Computed values

Calculations on SnBiSb2 [R-3m] with r2SCAN+rVV10 yield an absorption cross section per unit volume of a small sphere in water from 400 to 700 nm of 3.3 μm²/μm³ and an absorption cross section per unit volume of a small sphere in water from 700 to 1350 nm of 0.99 μm²/μm³.

With r²SCAN, we obtain for PdTi$_{3}$S$_{6}$ [No. 148] an absorption cross section per unit volume of a small sphere in water from 400 to 700 nm of 16 μm²/μm³ and an absorption cross section per unit volume of a small sphere in water from 700 to 1350 nm of 8.1 μm²/μm³.

Calculations on Ti$_{6}$Sb$_{2}$N [No. 164] with r²SCAN yield an absorption cross section per unit volume of a small sphere in water from 400 to 700 nm of 17 μm²/μm³ and an absorption cross section per unit volume of a small sphere in water from 700 to 1350 nm of 4.9 μm²/μm³.

Calculations on Sr$_{2}$RhAuC [No. 123] with r²SCAN yield an absorption cross section per unit volume of a small sphere in water from 400 to 700 nm of 27 μm²/μm³ and an absorption cross section per unit volume of a small sphere in water from 700 to 1350 nm of 6.7 μm²/μm³.

With r²SCAN, we obtain for YZrNi$_{4}$ [No. 216] an absorption cross section per unit volume of a small sphere in water from 400 to 700 nm of 14 μm²/μm³ and an absorption cross section per unit volume of a small sphere in water from 700 to 1350 nm of 3.1 μm²/μm³.

With r²SCAN, we obtain for Pd$_{4}$B [No. 141] an absorption cross section per unit volume of a small sphere in water from 400 to 700 nm of 20 μm²/μm³ and an absorption cross section per unit volume of a small sphere in water from 700 to 1350 nm of 4.9 μm²/μm³.

Calculations on NbMo2Si6 [C222] with r²SCAN yield an absorption cross section per unit volume of a small sphere in water from 400 to 700 nm of 6.9 μm²/μm³ and an absorption cross section per unit volume of a small sphere in water from 700 to 1350 nm of 1.7 μm²/μm³.

Calculations on EuAgTiO$_{4}$ [No. 57] with r²SCAN yield an absorption cross section per unit volume of a small sphere in water from 400 to 700 nm of 2.4 μm²/μm³ and an absorption cross section per unit volume of a small sphere in water from 700 to 1350 nm of 1.7 μm²/μm³.

With r²SCAN, we obtain for RhPd3 [Pm-3m] an absorption cross section per unit volume of a small sphere in water from 400 to 700 nm of 12 μm²/μm³ and an absorption cross section per unit volume of a small sphere in water from 700 to 1350 nm of 2.7 μm²/μm³.

With r²SCAN, we obtain for Ba$_{5}$Ag$_{6}$ [No. 65] an absorption cross section per unit volume of a small sphere in water from 400 to 700 nm of 40 μm²/μm³ and an absorption cross section per unit volume of a small sphere in water from 700 to 1350 nm of 8.0 μm²/μm³.

Calculations on Sr2AgAu3Al4 [P-4m2] with r²SCAN yield an absorption cross section per unit volume of a small sphere in water from 400 to 700 nm of 25 μm²/μm³ and an absorption cross section per unit volume of a small sphere in water from 700 to 1350 nm of 4.9 μm²/μm³.

Calculations on Cu$_{7}$As [No. 59] with r2SCAN+rVV10 yield an absorption cross section per unit volume of a small sphere in water from 400 to 700 nm of 24 μm²/μm³ and an absorption cross section per unit volume of a small sphere in water from 700 to 1350 nm of 2.2 μm²/μm³.